DFT results

Q: What does PET-OMAD-S (machine-learned potential) give for a (11-20)-oriented surface of ScHfSi (P6_3/mmc, hexagonal) (film thickness 9.3 Å)?
A: The surface energy is 1.40 J/m2.

Q: What does DFT-PBEsol give for ScInAl2O6 (P-3m1, trigonal)?
A: The formation energy is -2.88 eV/atom.

Q: What does WC give for rutile tungsten(IV) oxide (P4_2/mnm, tetragonal) (remark: doubtful)?
A: The density of states within about 0.4 eV of the Fermi level is 0.291 states/eV per atom.

Task: estimate the DFT (LDA) result for a (001)-oriented surface of cubic columbium carbide (film thickness 13.4 Å).
Answer: density of states within about 0.2 eV of the Fermi level 0.345 states/eV per atom